Simulation summary

## Ti2O3 (Cm)
r2SCAN+U results
E_form: -3.11 eV per atom
expt.: Ti2O3 (R-3c): formation enthalpy -1518 kJ/mol (298 K)

## Sr3Ag9Ga2 (Immm)
DFT-r2SCAN results
E_form: -0.20 eV per atom

## Al₂Ga₃Y₃O₁₂ garnet
DFT-r2SCAN results
E_form: -3.13 eV per atom

## RuSbP (Pmn2₁)
DFT-r2SCAN results
E_form: -0.43 eV per atom

## ordered SrTe₀.₇₅Se₀.₂₅ (P2/c)
r2SCAN+rVV10 results
E_form: -2.11 eV per atom

## Mg3IrSn3 (P63/mmc)
DFT-r2SCAN results
E_form: -0.22 eV per atom

## GaNi₆Fe (P4/mmm)
DFT-r2SCAN results
E_form: -0.21 eV per atom

## Ag₃Cu₂Pd₃ (Immm)
DFT-r2SCAN results
E_form: -0.06 eV per atom

## ZnAuCu₄ (P6/mmm)
DFT-r2SCAN results
E_form: -0.03 eV per atom

## AgCuPd2F8 (P-1)
DFT-r2SCAN results
E_form: -1.46 eV per atom

## Sn₂CoLa (Cmcm)
DFT-r2SCAN results
E_form: -0.46 eV per atom

## Sr₂BaNa₃Sb₂As (Amm2)
r2SCAN+rVV10 results
E_form: -1.04 eV per atom

## ScTaIr2 (Pm)
DFT-r2SCAN results
E_form: -0.80 eV per atom

## RbTlS4 (P1)
r2SCAN+rVV10 results
E_form: -0.51 eV per atom

## NpLi₆RbO₆ (R-3m)
r2SCAN+U results
E_form: -2.41 eV per atom

## PaCeRb₂Te₄ (P2/m)
r2SCAN+rVV10 results
E_form: -1.39 eV per atom

## La2RhIr3Sn4 (P-4m2)
DFT-r2SCAN results
E_form: -0.72 eV per atom

## PtCo₂Rb₂S₄ (Fmmm)
DFT-r2SCAN results
E_form: -0.80 eV per atom

## ZrNi4Ge2 (P42/mnm)
DFT-r2SCAN results
E_form: -0.47 eV per atom

## Suzuki-type FeNa₆Cl₈
r2SCAN+U results
E_form: -1.91 eV per atom

## shandite-type Pb₂Rh₃S₂
DFT-r2SCAN results
E_form: -0.47 eV per atom

## MnGa2SeS3 (P1)
DFT-r2SCAN results
E_form: -0.88 eV per atom

## SrNi2Si (Pmmn)
DFT-r2SCAN results
E_form: -0.51 eV per atom

## Al₅Rh₄Ru (P4/mmm)
DFT-r2SCAN results
E_form: -1.10 eV per atom

## C₈H₆MoO₃ (P2₁/c)
r2SCAN+rVV10 results
E_form: -0.27 eV per atom

## CrNiRhIr (Pmm2)
DFT-r2SCAN results
E_form: -0.08 eV per atom

## Ca4GeAs (P4/mmm)
DFT-r2SCAN results
E_form: -0.92 eV per atom

## Cu₅P (C2/m)
DFT-r2SCAN results
E_form: 0.04 eV per atom

## FeZnAc₂O₆ (C2/m)
r2SCAN+U results
E_form: -2.73 eV per atom

## RuRh3Pt12 (P4/mmm)
DFT-r2SCAN results
E_form: 0.00 eV per atom

## GaCu₂SrF₈ (P-1)
r2SCAN+U results
E_form: -2.65 eV per atom

## Ag₄ZrMg₃ (P4/mmm)
DFT-r2SCAN results
E_form: -0.16 eV per atom